Calculations on GdCsSeS [P2/m] with PBEsol yield a G_VRH of 23.68 GPa, an aggregate Young's modulus Y (VRH) of 59.32 GPa, a maximum spin magnetic moment on a single atom of 6.930 Bohr magnetons, a VRH Poisson's ratio of 0.253, a polycrystalline longitudinal sound velocity of 3.607 km s⁻¹ and a polycrystalline shear wave velocity of 2.076 km s⁻¹.

With PBEsol, we obtain for Cu₆CoPt [P4/mmm] an a-axis lattice constant of 3.635 Å, a c of 7.123 Å, a ρ_calc of 11.21 g/cm^3, a mean nearest-neighbour distance of 2.512 Å, a minimum first-shell distance around Cu of 2.493 Å and a maximum first-shell bond length around copper of 2.597 Å.

Calculations on Al₂PAs [R3̄m] with r²SCAN yield an a-axis lattice constant of 3.941 Å, a c of 40.00 Å, a ρ_calc of 2.960 g/cm^3 and a mean nearest-neighbour distance of 2.390 Å.

Calculations on In₂ZrHf₃C₂ [P6̄m2] with r²SCAN yield a ρ_calc of 10.30 g/cm^3, a mean nearest-neighbour distance of 2.488 Å, an a-axis lattice constant of 3.322 Å and a c of 29.70 Å.

With mTASK, we obtain for HfTeSe₄ [C2/m] (remark: doubtful) an electron effective mass m* of 0.20 m0.

Calculations on BiYO₄ [I4₁/amd] with LDA+U yield a softest optical mode frequency at q = 0 (negative if unstable) of -95.86 1/cm.

Calculations on Ba3Sr3Zn2CdGa3 [Imm2] (on the lattice of Ba3Sr3Zn2CdSn3) with r²SCAN yield an average DOS within approximately ±0.4 eV of the Fermi level of 0.742 states/eV per atom.

With MACE-MPA-0 (machine-learned potential), we obtain for Mn₂BeMgTe₄ [R3m] (remark: not the ground state) a ΔH_f of -0.33 eV atom⁻¹.